DFT results

Task: estimate the LDA result for Ca-Ti co-doped wurtzite GaN with 16.7% Ca and 16.7% Ti on the cation sites (fully relaxed Ga₃₂Ca₈Ti₈N₄₈ supercell, one special quasi-random structure) (remark: not checked against measurements).
Answer: static permittivity perpendicular to c (at fixed strain) 12.06 and static permittivity along c (at fixed strain) 14.23

Task: estimate the r²SCAN+rVV10 result for wurtzite AlN with Sc on 41.7% of the cation sites ((0001) film at +3% biaxial strain, one quasi-random Al28Sc20N48 cell) (remark: not checked against measurements).
Answer: static permittivity perpendicular to c (at fixed strain) 10.26 and static permittivity along c (at fixed strain) 20.09

Q: What does LDA give for wurtzite GaN with 33.3% Y on the cation sublattice ((0001) film, -3% biaxial strain, one Ga₃₂Y₁₆N₄₈ SQS) (remark: not checked against measurements)?
A: The static permittivity perpendicular to c (at fixed strain) is 11.96 and the static permittivity along c (at fixed strain) is 13.61.

Task: estimate the r²SCAN result for Ca-Ta co-doped wurtzite AlN with 25% Ca and 12.5% Ta on the cation sites (fully relaxed Al₃₀Ca₁₂Ta₆N₄₈ supercell, one special quasi-random structure).
Answer: static permittivity perpendicular to c (at fixed strain) 11.04 and static permittivity along c (at fixed strain) 13.44

Task: estimate the LDA result for wurtzite AlN with 16.7% Sb on the cation sublattice (fully relaxed Al₄₀Sb₈N₄₈ supercell, one special quasi-random structure) (remark: the gap is narrow, which makes responses unsure).
Answer: static permittivity perpendicular to c (at fixed strain) 16.24 and static permittivity along c (at fixed strain) 20.45

Task: estimate the PBEsol result for wurtzite GaN with 50% Sc on the cation sublattice ((0001) film, -1% biaxial strain, one Ga₂₄Sc₂₄N₄₈ SQS) (remark: not checked against measurements).
Answer: static permittivity perpendicular to c (at fixed strain) 11.55 and static permittivity along c (at fixed strain) 15.19

Q: What does LDA give for Mg-Ti co-doped wurtzite Al₀.₆₇Sc₀.₃₃N with 4.17% Mg and 4.17% Ti on the cation sites (fully relaxed Al₂₈Sc₁₆Ti₂Mg₂N₄₈ supercell, one special quasi-random structure)?
A: The static permittivity perpendicular to c (at fixed strain) is 10.14 and the static permittivity along c (at fixed strain) is 15.00.

Q: What does r²SCAN+rVV10 give for wurtzite Al₀.₆₇Sc₀.₃₃N with 16.7% Lu on the cation sublattice (fully relaxed Al₂₄Sc₁₆Lu₈N₄₈ supercell, one special quasi-random structure)?
A: The static permittivity perpendicular to c (at fixed strain) is 10.10 and the static permittivity along c (at fixed strain) is 15.43.

Task: estimate the r²SCAN result for wurtzite AlN with Li on 8.33% of the cation sites and Si on 16.7% of the cation sites (stress-free, one quasi-random Al36Si8Li4N48 cell).
Answer: static permittivity perpendicular to c (at fixed strain) 8.15 and static permittivity along c (at fixed strain) 9.17

Q: What does r²SCAN+rVV10 give for wurtzite Al₀.₆₇Sc₀.₃₃N with 8.33% La on the cation sublattice ((0001) film, -2% biaxial strain, one Al₂₈Sc₁₆La₄N₄₈ SQS) (remark: not checked against measurements)?
A: The static permittivity perpendicular to c (at fixed strain) is 11.25 and the static permittivity along c (at fixed strain) is 14.19.

Task: estimate the r²SCAN result for wurtzite AlN with Sc on 16.7% of the cation sites, with the dopants confined to every second basal plane (stress-free, Al40Sc8N48 cell).
Answer: static permittivity perpendicular to c (at fixed strain) 8.72 and static permittivity along c (at fixed strain) 10.51

Task: estimate the LDA result for wurtzite GaN with 45.8% Sc on the cation sublattice (fully relaxed Ga₂₆Sc₂₂N₄₈ supercell, one special quasi-random structure) (remark: not checked against measurements).
Answer: static permittivity perpendicular to c (at fixed strain) 11.32 and static permittivity along c (at fixed strain) 14.94

Q: What does LDA give for wurtzite Al₀.₆₇Sc₀.₃₃N with 16.7% Y on the cation sublattice ((0001) film, +1% biaxial strain, one Al₂₄Sc₁₆Y₈N₄₈ SQS) (remark: not checked against measurements)?
A: The static permittivity perpendicular to c (at fixed strain) is 11.22 and the static permittivity along c (at fixed strain) is 18.92.

Q: What does PBEsol give for Ca-Ti co-doped wurtzite GaN with 16.7% Ca and 16.7% Ti on the cation sites ((0001) film, -2% biaxial strain, one Ga₃₂Ca₈Ti₈N₄₈ SQS) (remark: not checked against measurements)?
A: The static permittivity perpendicular to c (at fixed strain) is 11.99 and the static permittivity along c (at fixed strain) is 14.09.

Q: What does r²SCAN give for wurtzite Al₀.₆₇Sc₀.₃₃N with 8.33% Y on the cation sublattice ((0001) film, +2% biaxial strain, one Al₂₈Sc₁₆Y₄N₄₈ SQS) (remark: not checked against measurements)?
A: The static permittivity perpendicular to c (at fixed strain) is 10.42 and the static permittivity along c (at fixed strain) is 15.92.

Task: estimate the r²SCAN+rVV10 result for wurtzite AlN with Y on 16.7% of the cation sites ((0001) film at -1% biaxial strain, one quasi-random Al40Y8N48 cell) (remark: not checked against measurements).
Answer: static permittivity perpendicular to c (at fixed strain) 9.05 and static permittivity along c (at fixed strain) 11.05

Q: What does LDA give for Si/C co-substituted wurtzite AlN (8.33% of cation sites Si, 8.33% of anion sites C) (fully relaxed Al₄₄Si₄C₄N₄₄ supercell, one special quasi-random structure)?
A: The static permittivity perpendicular to c (at fixed strain) is 8.41 and the static permittivity along c (at fixed strain) is 10.07.

Task: estimate the HSE06 result for Zr-doped wurtzite Al₀.₇₅Sc₀.₂₅N with Zr on 18.8% of cation sites and charge-compensating vacancies on 6.25% of cation sites (fully relaxed Al₂₄Sc₁₂Zr₉N₄₈ supercell, one special quasi-random structure).
Answer: static permittivity perpendicular to c (at fixed strain) 10.69 and static permittivity along c (at fixed strain) 27.66

Task: estimate the LDA result for Sr-Ge co-doped wurtzite GaN with 12.5% Sr and 12.5% Ge on the cation sites (fully relaxed Ga₃₆Sr₆Ge₆N₄₈ supercell, one special quasi-random structure) (remark: not checked against measurements).
Answer: static permittivity perpendicular to c (at fixed strain) 11.41 and static permittivity along c (at fixed strain) 12.27

Task: estimate the PBEsol result for wurtzite Al₀.₇₅Sc₀.₂₅N with 16.7% La on the cation sublattice ((0001) film, +1% biaxial strain, one Al₂₈Sc₁₂La₈N₄₈ SQS) (remark: not checked against measurements).
Answer: static permittivity perpendicular to c (at fixed strain) 13.52 and static permittivity along c (at fixed strain) 17.58

Q: What does LDA give for B-Lu co-doped wurtzite AlN with 16.7% B and 16.7% Lu on the cation sites (fully relaxed Al₃₂B₈Lu₈N₄₈ supercell, one special quasi-random structure)?
A: The static permittivity perpendicular to c (at fixed strain) is 10.73 and the static permittivity along c (at fixed strain) is 12.55.

Q: What does r²SCAN+rVV10 give for wurtzite AlN with Zn on 8.33% of the cation sites and Si on 8.33% of the cation sites ((0001) film at +1% biaxial strain, one quasi-random Al40Zn4Si4N48 cell) (remark: not checked against measurements)?
A: The static permittivity perpendicular to c (at fixed strain) is 8.33 and the static permittivity along c (at fixed strain) is 9.73.

Q: What does r²SCAN+rVV10 give for wurtzite ZnO with Mg on 25% of the cation sites, with the dopants filling adjacent basal planes in turn (stress-free, Zn36Mg12O48 cell) (remark: not checked against measurements)?
A: The static permittivity perpendicular to c (at fixed strain) is 7.77 and the static permittivity along c (at fixed strain) is 8.32.

Task: estimate the PBEsol result for wurtzite GaN with Mg on 4.17% of the cation sites and Zr on 4.17% of the cation sites (stress-free, one quasi-random Ga44Mg2Zr2N48 cell) (remark: not checked against measurements).
Answer: static permittivity perpendicular to c (at fixed strain) 10.39 and static permittivity along c (at fixed strain) 11.81

Task: estimate the r²SCAN result for wurtzite AlN with 33.3% Lu on the cation sublattice ((0001) film, +2% biaxial strain, one Al₃₂Lu₁₆N₄₈ SQS) (remark: not checked against measurements).
Answer: static permittivity perpendicular to c (at fixed strain) 9.67 and static permittivity along c (at fixed strain) 13.48

Task: estimate the r²SCAN+rVV10 result for wurtzite ZnO with Mg on 66.7% of the cation sites ((0001) film at +1% biaxial strain, one quasi-random Mg32Zn16O48 cell) (remark: not checked against measurements).
Answer: static permittivity perpendicular to c (at fixed strain) 6.24 and static permittivity along c (at fixed strain) 7.76

Task: estimate the r²SCAN result for wurtzite Al0.75Sc0.25N with Y on 16.7% of the cation sites ((0001) film at -3% biaxial strain, one quasi-random Al28Sc12Y8N48 cell) (remark: not checked against measurements).
Answer: static permittivity perpendicular to c (at fixed strain) 10.19 and static permittivity along c (at fixed strain) 12.69

Task: estimate the r²SCAN+rVV10 result for wurtzite AlN with Ca on 4.17% of the cation sites and O on 4.17% of the anion sites (stress-free, one quasi-random Al46Ca2N46O2 cell).
Answer: static permittivity perpendicular to c (at fixed strain) 7.88 and static permittivity along c (at fixed strain) 9.51

Task: estimate the r²SCAN result for hexagonal wurtzite Al₀.₇₅Sc₀.₂₅N with 8.33% anion-site P doping (fully relaxed Al₃₆Sc₁₂P₄N₄₄ supercell, one special quasi-random structure).
Answer: static permittivity perpendicular to c (at fixed strain) 10.08 and static permittivity along c (at fixed strain) 14.11

Task: estimate the LDA result for wz-Al₀.₇₅Sc₀.₂₅N with O impurities on 6.25% of anion lattice sites, compensated by vacancies on 2.08% of cation lattice sites ((0001) film, -3% biaxial strain, one Al₃₅Sc₁₂N₄₅O₃ SQS) (remark: not checked against measurements).
Answer: static permittivity perpendicular to c (at fixed strain) 8.96 and static permittivity along c (at fixed strain) 10.99

Task: estimate the PBEsol result for wurtzite-type Al₀.₆₇Sc₀.₃₃N substituted with calcium on 6.25% of the cation sites and compensating nitrogen vacancies on 2.08% of the nitrogen sites (fully relaxed Al₂₉Sc₁₆Ca₃N₄₇ supercell, one special quasi-random structure).
Answer: static permittivity perpendicular to c (at fixed strain) 10.74 and static permittivity along c (at fixed strain) 15.05

Task: estimate the r²SCAN result for wurtzite Al₀.₈₃Sc₀.₁₇N with 4.17% Gd on the cation sublattice (fully relaxed Al₃₈Sc₈Gd₂N₄₈ supercell, one special quasi-random structure).
Answer: static permittivity perpendicular to c (at fixed strain) 9.07 and static permittivity along c (at fixed strain) 11.31